Computed values

Task: estimate the PBE+U result for orthorhombic Dy2Gd2B5 in No. 55 (remark: 4f levels left out).
Answer: calculated lowest unoccupied minus highest occupied band energy on the Brillouin-zone sampling grid (can exceed the band gap, 0 if smaller than 0.1 eV) 0.00 eV

Q: What does DFT (PBE) give for cubic Lu3ScCo2 in No. 227?
A: The calculated lowest unoccupied minus highest occupied band energy on the Brillouin-zone sampling grid (can exceed the band gap, 0 if smaller than 0.1 eV) is 0.00 eV.

Task: estimate the PBE+U result for orthorhombic Ni2InCrO5 in No. 63.
Answer: calculated lowest unoccupied minus highest occupied band energy on the Brillouin-zone sampling grid (can exceed the band gap, 0 if smaller than 0.1 eV) 0.82 eV

Task: estimate the r2SCAN meta-GGA result for tetragonal Rb3MgCo2F9 in No. 123.
Answer: calculated lowest unoccupied minus highest occupied band energy on the Brillouin-zone sampling grid (can exceed the band gap, 0 if smaller than 0.1 eV) 0.87 eV

Task: estimate the r2SCAN meta-GGA result for Mn4Sb2O9 in Pbam.
Answer: calculated lowest unoccupied minus highest occupied band energy on the Brillouin-zone sampling grid (can exceed the band gap, 0 if smaller than 0.1 eV) 0.00 eV

Q: What does PBE+U give for orthorhombic La3MnPbO8 in No. 63?
A: The calculated lowest unoccupied minus highest occupied band energy on the Brillouin-zone sampling grid (can exceed the band gap, 0 if smaller than 0.1 eV) is 1.46 eV.

Task: estimate the PBE+U result for tetragonal Cs4CuVF8 in No. 140.
Answer: calculated lowest unoccupied minus highest occupied band energy on the Brillouin-zone sampling grid (can exceed the band gap, 0 if smaller than 0.1 eV) 0.00 eV

Q: What does DFT (PBE) give for cubic Sc4Co7Ge6 in No. 229?
A: The calculated lowest unoccupied minus highest occupied band energy on the Brillouin-zone sampling grid (can exceed the band gap, 0 if smaller than 0.1 eV) is 0.00 eV.

Task: estimate the r2SCAN meta-GGA result for Li2Cr3NbO8 in Cc.
Answer: calculated lowest unoccupied minus highest occupied band energy on the Brillouin-zone sampling grid (can exceed the band gap, 0 if smaller than 0.1 eV) 1.77 eV

Q: What does r2SCAN meta-GGA give for orthorhombic MgCdV2O7 in No. 46?
A: The calculated lowest unoccupied minus highest occupied band energy on the Brillouin-zone sampling grid (can exceed the band gap, 0 if smaller than 0.1 eV) is 1.64 eV.

Q: What does PBE+U give for Ca4NiMoO8 in Cmmm?
A: The calculated lowest unoccupied minus highest occupied band energy on the Brillouin-zone sampling grid (can exceed the band gap, 0 if smaller than 0.1 eV) is 1.76 eV.

Task: estimate the r2SCAN meta-GGA result for trigonal LiMn2F6 in No. 150.
Answer: calculated lowest unoccupied minus highest occupied band energy on the Brillouin-zone sampling grid (can exceed the band gap, 0 if smaller than 0.1 eV) 0.00 eV

Task: estimate the DFT (PBE) result for monoclinic CrFeHfSn2 in No. 14.
Answer: calculated lowest unoccupied minus highest occupied band energy on the Brillouin-zone sampling grid (can exceed the band gap, 0 if smaller than 0.1 eV) 0.00 eV

Task: estimate the r2SCAN meta-GGA result for orthorhombic K2Co6O7 in No. 58.
Answer: calculated lowest unoccupied minus highest occupied band energy on the Brillouin-zone sampling grid (can exceed the band gap, 0 if smaller than 0.1 eV) 1.06 eV

Task: estimate the r2SCAN meta-GGA result for RbNiSn3O8 in Cm.
Answer: calculated lowest unoccupied minus highest occupied band energy on the Brillouin-zone sampling grid (can exceed the band gap, 0 if smaller than 0.1 eV) 0.18 eV

Q: What does PBE+U give for monoclinic NaVSi2O6 in No. 15?
A: The calculated lowest unoccupied minus highest occupied band energy on the Brillouin-zone sampling grid (can exceed the band gap, 0 if smaller than 0.1 eV) is 2.30 eV.